DFT results

Crystal & Symmetry & System & Method & Remark & Work function Φ [eV] \\
\hline
BiCuSr (11-20) surface & R3m, no. 160 & slab thickness = 4.6 Å & GGA-PBEsol & - & 2.63 \\
SnNiRh$_2$ (110) surface & Fm-3m, no. 225 & slab thickness = 8.6 Å & optPBE-vdW & - & 4.82 \\
NiCoGe (10-10) surface & P-62m, no. 189 & slab thickness = 5.7 Å & HSE06 hybrid DFT & - & 4.41 \\
Al$_3$Pt$_2$ (11-20) surface & P-3m1, no. 164 & slab thickness = 8.4 Å & GGA-PBEsol & - & 4.83 \\
CuZrHf$_4$ (101) surface & P4/mmm, no. 123 & slab thickness = 12.1 Å & GGA-PBEsol & - & 3.56 \\
SnInPd$_2$Sr (100) surface & P4/nmm, no. 129 & slab thickness = 7.0 Å & vdW-DF-C09 & - & 3.42 \\
Sn$_3$YLa$_4$ (101) surface & I4/mcm, no. 140 & slab thickness = 5.6 Å & r2SCAN meta-GGA & - & 2.97 \\
Mo$_3$W$_2$Nb (010) surface & Cmmm, no. 65 & slab thickness = 14.2 Å & HSE06 hybrid DFT & - & 3.73 \\
RuAsSe & P21/c & (001) surface, 8.5 Å film & GGA-PBEsol & - & 4.88 \\
NbAsSe$_5$ & P2$_1$/m, no. 11 & isolated sheet, 2-layer stack & v2-sregTM & - & 4.79 \\
NiRu$_3$ (11-20) surface & P-6m2, no. 187 & slab thickness = 5.3 Å & optB86b-vdW & - & 4.65 \\
SnAuPd (110) surface & I4mm, no. 107 & slab thickness = 15.0 Å & GGA-PBEsol & - & 4.73 \\
Nb$_5$SiAs$_2$ (101) surface & I4/mcm, no. 140 & slab thickness = 11.4 Å & TM & - & 4.01 \\
AgPt$_3$ (11-20) surface & R-3m, no. 166 & slab thickness = 5.5 Å & r2SCAN+SOC & - & 5.10 \\
NiCr$_4$ (010) surface & Fmmm, no. 69 & slab thickness = 7.7 Å & vdW-DF2 & - & 5.04 \\
Ag2V3S6Se & P-62m & (10-10) surface, 4.7 Å film & DFT-LDA & - & 5.27 \\
Ga$_3$Nb$_5$ (101) surface & I4/mcm, no. 140 & slab thickness = 11.3 Å & GGA-PBEsol & - & 4.10 \\
In$_3$Ir$_2$Sc$_3$ (10-10) surface & P-62m, no. 189 & slab thickness = 19.2 Å & r2SCAN meta-GGA & - & 3.51 \\
MoGe$_2$O$_6$ (001) surface & C2/c, no. 15 & slab thickness = 7.9 Å & HSE06 hybrid DFT & doubtful: the run may have ended in a false, metastable or unconverged electronic or spin state & 5.90 \\
ZnAuMg$_6$ (100) surface & I4/mmm, no. 139 & slab thickness = 6.8 Å & GGA-PBEsol & - & 3.84 \\
Y$_3$Ge$_2$Si$_2$ (001) surface & C2/m, no. 12 & slab thickness = 20.0 Å & DFT-LDA & - & 3.21 \\
ordered WS$_{1.5}$Te$_{0.5}$ & - & Ta replacing W (next to 5 S and 1 Te) in a sheet, site fraction 1/12 & mBEEF & doubtful & 6.06 \\
MgAg8In2 & C2/m & (100) surface, 21.5 Å film & OFR2 & - & 4.06 \\
Ni$_5$Mn & - & film with its surfaces parallel to the (10-10) planes, film thickness ca. 7 Å, Miller–Bravais indices {11-20} in the hexagonal parent, Pd substitution at the outermost Ni positions & vdW-DF-cx & - & 4.79 \\
MgZnIn & - & (11-20) film, about 9 Å thick, with Tl for the outermost In & GGA-PBEsol & - & 4.06 \\
ordered Hf$_{0.5}$Ti$_{0.5}$Te$_2$ & P2/m, no. 10 & isolated sheet, 3-layer stack & HSE06+D3(BJ) & - & 4.83 \\
Ag$_5$Pt$_7$ (100) surface & P2/m, no. 10 & slab thickness = 17.8 Å & HSE06 hybrid DFT & - & 5.17 \\
AlPt$_5$ (010) surface & Cmmm, no. 65 & slab thickness = 11.7 Å & DFT-LDA & - & 5.80 \\
CrIrGa2 & Fm-3m & (110) surface, 10.7 Å film & GGA-PBEsol & - & 4.78 \\
Au$_5$Hf$_3$ (110) surface & P4/mmm, no. 123 & slab thickness = 4.9 Å & GGA-PBEsol & - & 4.38 \\
GaRh$_5$Y$_6$ (001) surface & Immm, no. 71 & slab thickness = 21.7 Å & HISS & - & 3.36 \\
InZrSc$_2$ (100) surface & I-4m2, no. 119 & slab thickness = 8.7 Å & DFT-LDA & - & 3.12 \\